First-principles data

Q: What does r²SCAN+rVV10 give for a substrate-free ZrO2 film 8 cation layers thick, cut parallel to the (-111) plane of the monoclinic P21/c crystal (double-sided H2O adsorption, 4 per side per 44 Å² cell) (remark: not checked against measurements; some molecules are loosely bound and turn easily; sensitive to the arrangement of H)?
A: The effective coordination number in cation layer 1, counted from the surface with the higher vacuum level is 6.7, the effective coordination number in cation layer 2, counted from the surface with the higher vacuum level is 6.8, the effective coordination number in cation layer 3, counted from the surface with the higher vacuum level is 6.7, the effective coordination number in cation layer 4, counted from the surface with the higher vacuum level is 6.7, the effective coordination number in cation layer 5, counted from the surface with the higher vacuum level is 6.7 and the effective coordination number in cation layer 6, counted from the surface with the higher vacuum level is 6.7.